1. Ta (space group Im-3m): GGA-PBEsol R at 589 nm 45.88 %, real part of the complex refractive index at 193 nm 1.092; vs measured: refractive index = 2.13 (at 622 nm, bulk)
2. WMo3 (space group Fm-3m): PET-OMat-S (machine-learned potential) cell volume per atom 15.9 Å³ per atom
3. Ti4GeSi (space group P4/mcc), (101) surface, 9.6 Å film: r2SCAN+SOC density of states within about 0.2 eV of the Fermi energy 0.731 states/eV per atom
4. BaSr3Mg2Si4O14 (space group Cm): r²SCAN computed energy gap 5.23 eV
5. TaNbV2O10 (space group P1), neutral O vacancy (site 8 of 10), 28-atom cell: TM total spin moment per cell 1.998 μB, largest atomic spin magnetic moment 0.897 μB
6. Sc2Ti2Sn2N (space group I4/mmm), (0 0 1) facet, 14.7 Å thick film: TASK density of states within about 0.2 eV of the Fermi energy 0.682 states/eV per atom
7. La3RhSe2 (space group I4/mmm), (001) surface, 8.9 Å film: r²SCAN computed energy gap 0.00 eV
8. ScZrRu2 (space group Fm-3m), neutral Zr vacancy (VZr), pure-element reservoirs, 32-atom supercell: PET-MAD-S 1.6 (machine-learned potential) formation energy E_f 5.45 eV
9. Rb2MnHgCl6 (space group R-3), neutral Cl vacancy, 30-atom cell, from the pure elements: HSE (remark: not the ground state; doubtful: it includes the strain energy of another functional's geometry) formation energy E_f 2.25 eV
10. Nb2Mo2O11 (space group R-3m), V substituting for Mo, 1 in 4: r2SCAN+D3(BJ)-ATM total spin moment per cell 1 μB, largest atomic spin magnetic moment 0.165 μB
11. BaPd3Ge (space group Imma), substitutional Au on the Pd site (AuPd) (site 2 of 2), site fraction 1/18: HSE density of states within about 0.4 eV of the Fermi energy 0.352 states/eV per atom
12. Zr8Sn (space group I4/mmm), (1 1 0) facet, 6.8 Å thick film: HSE computed energy gap 0.00 eV
13. Ti2W2AlC3 (space group P63mc), Ta substituting for Ti (6-fold site), 6.25% Ta: HSE (remark: doubtful: the cell isn't fully relaxed) density of states within about 0.4 eV of the Fermi energy 0.225 states/eV per atom
14. Ba2Ir2BSn2 (space group C2/m): r²SCAN length of lattice vector a 12.44 Å, b-axis length 4.608 Å, lattice constant c 8.156 Å
15. L12 AuCu3 (space group Pm-3m), Cr substituting for Au, 1 in 8: r²SCAN density of states within about 0.4 eV of the Fermi energy 0.284 states/eV per atom, spin polarization ratio near the Fermi energy -1.26 %, largest atomic spin magnetic moment 3.544 μB
16. Mo2ReS5Te (space group Cm), Bi substituting for Te, 1 in 4: r2SCAN+SOC (remark: doubtful: it includes the strain energy of another functional's geometry) substitution energy E_sub 0.02 eV
17. LaFeCoB2 (space group I-4m2), neutral Co on the B site (CoB), simulation box of 25 atoms: r2SCAN+rVV10 (remark: doubtful: the average over energy may be far from the value at the Fermi level itself, and can even change the other way) density of states within about 0.4 eV of the Fermi energy 0.769 states/eV per atom
18. PdTe2 (space group Pnma), Se substituting for Te (site 2 of 2), 1 in 16: r²SCAN length of lattice vector a 14.08 Å, b-axis length 4.057 Å, lattice constant c 5.267 Å, ⟨d_NN⟩ (dopant site, 3-fold coordination) 2.653 Å, relative change in volume per atom -1.161 %
19. KBiO2 (space group C2/c), (1 0 0) facet, 9.6 Å thick film: GGA-PBEsol ionization energy 5.33 eV
20. Fe2Al (space group I4/mmm), (1 0 0) facet, 4.3 Å thick film: r²SCAN magnetic moment 1.90 μB per atom
21. Ti3V2C5 (space group C2/m), neutral vanadium on the Ti site (site 2 of 2), simulation box of 30 atoms: HSE density of states within about 0.4 eV of the Fermi energy 0.286 states/eV per atom
22. Ga2PSb (space group P3m1), (11-20) surface, 6.1 Å film: LDA electron affinity χ 4.71 eV
23. Cs2OsCl6 (space group Fm-3m), (110) surface, 10.8 Å film: HSE (remark: doubtful: this k-mesh is coarse for a metal) ionization energy 6.26 eV
24. SrMg2V2O8 (space group R3m): GGA-PBEsol average high-frequency dielectric constant 4.022, isotropically averaged refractive index n(λ → ∞) 2.006, extraordinary minus ordinary refractive index -0.009
25. Rb2CdF2Cl2, (100)-cut slab, thickness ≈ 9 Å, indices referred to the ordered cell, Hg substituted for the outermost Cd: vdW-DF-cx ionization energy 5.40 eV
26. Rh3GeBi2 (space group Cmc2_1): r2SCAN+D3(BJ) heat of formation -0.33 eV/atom
27. SrAg2SbAs (space group P4/nmm), (1 0 0) facet, 11.5 Å thick film: HSE (remark: doubtful: it includes the strain energy of another functional's geometry) surface energy γ 0.62 J m-2
28. Be2H4BNO3F2 (space group R3), substitutional Ge on the B site (GeB), site fraction 1/4: r2SCAN+rVV10 total spin moment per cell 1 μB, largest atomic spin magnetic moment 0.149 μB
29. Cs2TiBr5I (space group I4mm), neutral Cs vacancy, 36-atom cell, from the pure elements: r²SCAN formation energy E_f 5.01 eV
30. TiMoS2Te2 (space group P-6m2), substitutional Sb on the Mo site (SbMo), site fraction 1/4: r2SCAN+rVV10 substitution energy E_sub 3.03 eV
31. ScTi2N2 (space group Immm), (1 0 0) facet, 9.3 Å thick film: GGA-PBEsol surface energy γ 2.75 J m-2
32. Sc2SbBi (space group Pbcm): N12 density of states within about 0.4 eV of the Fermi energy 0.336 states/eV per atom